DFT results

At the r²SCAN level, Fe$_{2}$LiRbO$_{4}$ [P$\bar{6}$2c] shows a net moment of 0.00 μB per atom.

According to r²SCAN+rVV10, Cs$_{2}$AsBrCl$_{4}$ [I4mm] has a net moment of 0.00 μB per atom.

At the rev-vdW-DF2 level, AgAuBr4 [P21/c] shows a net moment of 0.00 μB per atom.

According to r²SCAN+U, AcCoO3 [R-3c] has a net moment of 0.40 μB per atom.

According to r²SCAN, RbAgSiP2 [Fmmm] has a net moment of 0.00 μB per atom.

According to r²SCAN+rVV10, Ba4PI4F [I222] has a net moment of 0.00 μB per atom.

According to GGA-PBE, Rh$_{4}$LaB$_{4}$ [P4$_{2}$/n] has a net moment of 0.00 μB per atom.

At the r²SCAN+rVV10 level, rubidium tetrachloroferrate(III) [I$\bar{4}$2m] shows a net moment of 0.83 μB per atom.

According to HSE06, KSiBO4 [Cm] has a net moment of 0.00 μB per atom.

According to r²SCAN+D4, Hg4SF2 [C2] has a net moment of 0.00 μB per atom.

At the r²SCAN+U+rVV10 level, potassium nonachlorodimolybdate(III) [P6$_{3}$/m] shows a net moment of 0.00 μB per atom.

According to r²SCAN, NiAg$_{2}$F$_{6}$ [P2$_{1}$/c] has a net moment of 0.00 μB per atom.